Computed values

Within r²SCAN, double perovskite Sr2YRuO6 is found to have a conduction-band effective mass of 1.00 m0.

Y2(SeO3)3 (P-1) was studied in r²SCAN, where its conduction-band effective mass equals 2.10 m0.

YInSnCl6 (P312) was studied in r²SCAN+rVV10, where its conduction-band effective mass equals 1.90 m0.

MnSn2SbO8 (Cmmm) was studied in r²SCAN+U, where its conduction-band effective mass equals 1.70 m0.

C16H12Cl4N2O2 (C2/c) was studied in r²SCAN+rVV10, where its conduction-band effective mass equals 2.00 m0.

SiO2 (P21/c) was studied in r²SCAN, where its conduction-band effective mass equals 0.56 m0. Measurements on SiO2 (amorphous) find an electron mass of 0.5 m_e (film, tunnelling effective mass, thermally grown thin oxide, Fowler-Nordheim tunnelling).

Li2VF6 (P42/mnm) was studied in r²SCAN+U, where its conduction-band effective mass equals 19.00 m0.

NH4MnPO4·H2O (Pnma) was studied in r²SCAN+U+rVV10, where its conduction-band effective mass equals 0.48 m0.

Within r²SCAN+rVV10, C6H9ClN4O5 (P-1) is found to have a conduction-band effective mass of 4.80 m0.

Within r²SCAN+rVV10, ZrCl4 (Pca21) is found to have a conduction-band effective mass of 4.90 m0.

Within r²SCAN+rVV10, Cs2SrCaBr6 (Fm-3m) is found to have a conduction-band effective mass of 0.36 m0.

C14H9BrO3S (P21) was studied in r²SCAN+rVV10, where its conduction-band effective mass equals 23.00 m0.

Within r²SCAN, Ca2AcNbN4 (Pmn21) is found to have a conduction-band effective mass of 0.73 m0.

Within r²SCAN+rVV10, Fr5PuO6 (C2/m) is found to have a conduction-band effective mass of 17.00 m0.

Within r²SCAN, PrScO3 (Pnma) is found to have a conduction-band effective mass of 1.60 m0.

Within r²SCAN+rVV10, K3Bi2CrSe6 (C2/m) is found to have a conduction-band effective mass of 2.70 m0.

Within r²SCAN+rVV10, RbTaOI4 (C2) is found to have a conduction-band effective mass of 1.60 m0.

Within r²SCAN+U, Sr2InUO6 (P21/c) is found to have a conduction-band effective mass of 2.40 m0.

BaUI6 (Cc) was studied in r²SCAN+rVV10, where its conduction-band effective mass equals 9.30 m0.

Within r²SCAN, Ba3Bi2(PO4)4 (C2/c) is found to have a conduction-band effective mass of 7.10 m0.

Within r²SCAN+rVV10, KTe2F9 (P-1) is found to have a conduction-band effective mass of 9.30 m0.

Within r²SCAN+U, MgZrV2O6 (P1) is found to have a conduction-band effective mass of 20.00 m0.

RaLa2ZnS5 (I4/mcm) was studied in r²SCAN+rVV10, where its conduction-band effective mass equals 0.57 m0.

HgC3NH4Cl2 (P-1) was studied in r²SCAN+rVV10, where its conduction-band effective mass equals 2.30 m0.